First-principles data

At the PBEsol ΔSCF on r²SCAN geometries level, the complex formed by a zinc atom occupying an aluminum lattice site and a vacancy on the nitrogen sublattice in AlN (charge 0, atom: Al with 3 N at 1.87 to 1.88 Å, 1.9 Å from the defect) (remark: such values missed their lab check, which had only other elements) shows a change in aluminum 2p binding energy from its perfect-crystal value of 0.27 eV.
According to PBEsol ΔSCF on r²SCAN geometries, a platinum atom occupying an aluminum lattice site in alpha-Al2O3 (space group R-3c) (charge +1, atom: Al with 6 O at 1.82 to 2.06 Å, 2.7 Å from the defect) (remark: such values missed their lab check, which had only other elements) has a change in aluminum 2p binding energy from its perfect-crystal value of 0.74 eV.